- LiO12P4Sm (space group C2/c): HSE06 (remark: 4f levels left out) computed band gap 8.1 eV